Calculated properties

crystal & symmetry & case & theory & remark & result \\
\hline
amorphous Al2O3 with 7.2 OH per nm² & - & Mo(CO)6 adsorbed on a full inhibitor layer of hexanethiol (bound by HexSH + OH* → C6H13S* + H2O; 4.5 per nm²), less one molecule per cell,, 1.11 nm² cell, gas at 10 Pa & transition-state theory on optB88-vdW//r2SCAN+rVV10 & not checked against measurements; one patch of a glass that a learned potential made; the slab has a lower form; with estimated vibrations & log10 of the equilibrium site occupancy (fraction of sites) by the intact molecule at 250 °C, neglecting reactions -6.3 \\
rutile-type TiO2–GeO2 superlattice with (110) interfaces & - & 2 and 2 cation planes in turn, stress-free, space group Pmma, the ideal rutile cell's axes a ≤ b, single domain at 0 K and fixed strain & PBEsol & the same calculation in r2SCAN+rVV10 missed its lab check; the soft mode is very sensitive to the pseudopotentials; undoped rutile TiO2 comes out much too soft & lowest principal static dielectric constant 30.0; second-largest principal static dielectric constant 56.5; max. principal static k-value 474 \\
perovskite SrHfO3 supercell of 8 formula units with 1 Hf replaced by Al and 1 H added interstitially & - & lowest-energy config. found, stress = 0, SG P1, pseudocubic a ≤ b ≤ c & PBEsol & the same calculation in r2SCAN+rVV10 missed its lab check; the cell is polar, so this may be a frozen ferroelectric's response & soft-mode wavenumber along a 61 cm⁻¹; soft-mode wavenumber along b 61 cm⁻¹; polar soft-mode frequency ω_SM along c 61 cm⁻¹; Δε_soft/ε_ion along a 0.11; Δε_soft/ε_ion along b 0.18; fraction of the c-axis ionic permittivity due to the soft mode 0.16 \\
amorphous SiO2 surface bearing 4.1 OH groups per nm² & - & reaction O-H* + Hf(NEtMe)4 → O-Hf(NEtMe)3* + HNEtMe (Hf(NEtMe)4 = tetrakis(ethylmethylamido)hafnium) at a full inhibitor layer of (dimethylamino)trimethylsilane (bound by SiMe3(NMe2) + H* → SiC3H9* + C2H7N; 2.8 per nm²), less one molecule per cell,, at a gas pressure of 10 Pa, in a 1.45 nm² simulation cell & transition-state theory on r2SCAN+rVV10 & not checked against measurements; from a constrained structure, not a true saddle; one patch of a glass that a learned potential made; the slab has a lower form; with estimated vibrations & activation energy for reaction out of the adsorbed state from the Arrhenius equation at 250 °C 0.33 eV; log₁₀ of the Arrhenius prefactor for the surface reaction starting from the adsorbed state, in s⁻¹, at 250 °C 8.7; log10 of the rate constant from the adsorbed state in s⁻¹ at 250 °C 5.5; log10(k_−1/s⁻¹) for the reverse step at 250 °C -0.9; log10 of the reactive uptake coefficient at 250 °C -8.1 \\
low-density amorphous structure of InGaZnO4 at 5.24 grams per cubic centimetre & - & O atom (neighbours Zn at 2.01 Å (which has 4 O), Zn at 2.01 Å (4 O), In at 2.15 Å (6 O), In at 2.24 Å (6 O); 2.38 Å from the defect) at an O vacancy (charge +2; the missing O was bonded to 2 In and 1 Zn; nearest metals In at 2.0 Å, In at 2.1 Å, Zn at 2.3 Å, Ga at 3.1 Å and Zn at 3.2 Å), 1 eV broadening, energies calibrated against the measured ZnO peak & r2SCAN with half a core hole & not checked against measurements; a learned potential made the glass; includes a lasting rearrangement of the glass & maximum cross-section σ_max of the 1st of 3 O K-edge absorption peaks 1.38 Mb; σ_abs at O K-edge peak 2 of 3 0.96 Mb; oxygen K-edge X-ray absorption cross section at peak 3 of 3 0.71 Mb \\
amorphous In-Ga-Zn-O (In:Ga:Zn = 1:1:2) & - & O atom (bonded to 1 In, 1 Ga and 1 Zn; 3.45 Å from the defect) at interstitial H (charge +1; as a hydroxyl; nearest metals Ga at 2.4 Å, Zn at 2.5 Å, Zn at 2.6 Å, Zn at 2.8 Å and Ga at 2.9 Å) & HSE06 on r2SCAN geometries & such values missed their lab check; a learned potential made the glass & nuclear quadrupole coupling constant C_Q of ¹⁷O 4.72 MHz \\
the first intermediate in the aqueous cleavage of the Si-O bond of SiF3-OGe(OH)3 (a cluster model of SiGe's oxide) by H3PO4 & - & 3 further explicit waters, etchant at 1 mol/L, associative path; at this point: adduct & ωB97M-V/SMD//B3LYP-D4 & - & Wiberg bond index of the Si–O bond to the leaving group 0.70; IAO partial charge of the central Si 2.02 e; net atomic charge of the leaving O from IAO population analysis -0.98 e \\
CH3CHCHCH2(a) → CH2CHCHCH2(a) + H(a) on the Rh(111) facet & - & - & r2SCAN+rVV10//rev-vdW-DF2 & not checked against measurements; the slab's lower magnetic state isn't used & reaction energy with each species adsorbed separately -0.31 eV \\
Al(CH3)2Cl* on Al/Sc-terminated Al3Sc(111) & - & - & detailed balance with unit sticking on RPBE//rev-vdW-DF2 & the same calculation in rev-vdW-DF2 missed its lab check on binding energies; some starts fell apart, so it may be short-lived & log10(k_des/s⁻¹) at 200 °C 11.8; log10(k_des/s⁻¹) at 300 °C 12.7; log10(k_des/s⁻¹) at 400 °C 13.3 \\
Ir(111)-(2×2) with 0.25 ML of O in fcc sites & - & Hf atom (bonded to 4 N, and to O and Ir of the surface) of intact adsorbed Hf(NMe2)4, 0.98 nm⁻² coverage & r2SCAN ΔSCF on r2SCAN+rVV10 geometries & not checked against measurements; less sure for a transition metal in a compound & core-level Hf 4f7/2 binding-energy shift (relative to Hf bonded to 4 N in gaseous Hf(NMe2)4, after adding the adsorbate-free surface's work function) 0.74 eV; initial-state part of the Hf 4f7/2 shift (relative to Hf bonded to 4 N in gaseous Hf(NMe2)4, after adding the adsorbate-free surface's work function) 2.67 eV; final-state (screening) part of the Hf 4f7/2 shift (relative to Hf bonded to 4 N in gaseous Hf(NMe2)4, after adding the adsorbate-free surface's work function) -1.93 eV \\
gaseous MoO(OH)⁻ & - & triplet, anion of: hydroxooxomolybdenum & PBE0-D3(BJ)//ωB97X-D3(BJ) & - & electronic energy difference E(quintet) − E(triplet) 0.21 eV \\
TiSi2 & Fddd, No. 70 & unsupported 0.87-nm-thick nanosheet with (111) faces, made, [1-10] transport at 300 K, thickness of 14 atomic layers, both outermost layers Si, each 0.28 Å from the subsurface Si layer as cut, lattice parameters ordered a < b < c & r²SCAN & not checked against measurements; partly reconstructed from the ideal cut & ballistic conductance per width G/W at -0.2 eV relative to the Fermi level 5.39 G₀/nm; ballistic conductance per width G/W at -0.1 eV relative to the Fermi level 4.94 G₀/nm; ballistic conductance per width G/W at +0.1 eV relative to the Fermi level 4.59 G₀/nm; ballistic conductance per width G/W at +0.2 eV relative to the Fermi level 4.01 G₀/nm \\
the gas-phase dissociative ionization e⁻ + SnH2(vinyl) → SnH(vinyl)⁺ (rearranged) + H + 2 e⁻ & - & - & B2GP-PLYP-D3(BJ)//ωB97X-D3(BJ) & not checked against measurements & thermodynamic threshold energy at 0 K 8.33 eV \\
Al(CH3)2F(a) → Al(CH3)2(a) + F(a) on the Mo(110) facet & - & - & harmonic transition-state theory on optB88-vdW//rev-vdW-DF2 & the same calculation in rev-vdW-DF2 missed its lab check on barriers & common logarithm of the rate constant of the back reaction in s⁻¹ per site, at 300 °C and unit coverages 11.5; log10 of the reactive sticking coefficient at 300 °C 0.0 \\
β-Si3N4 & P6_3/m, No. 176 & C_Si–H_i, charge 0, spin 1/2, about Cs symmetry, nucleus: Si with 4 N at 1.72 to 1.77 Å, 2.79 Å from the atom with the most spin, mean of 2 alike & HSE06 & this charge is never the stable one; the isotropic part lacks core polarization & isotropic hyperfine constant a(²⁹Si) -2.39 MHz; anisotropic ²⁹Si hyperfine constant b (A∥ = a + 2b) -1.11 MHz \\
cubic GaSb & - & B_Sb defect, defects of charge -2 at 1 × 10²⁰ cm⁻³, no scattering by free electrons or holes & PBEsol (partly with r2SCAN force constants) + T-matrix and Boltzmann transport & the same calculation in r2SCAN missed its lab check on dopants that give free carriers; the defect's scattering is probably a little low; the host's gap nearly or wholly closes in this functional & lattice contribution to thermal conductivity at 300 K including boundary scattering with L_b = 20 nm 3.11 W/m·K; lattice contribution to thermal conductivity at 300 K including boundary scattering with L_b = 100 nm 6.14 W/m·K; lattice contribution to thermal conductivity at 300 K including boundary scattering with L_b = 1000 nm 12.1 W/m·K \\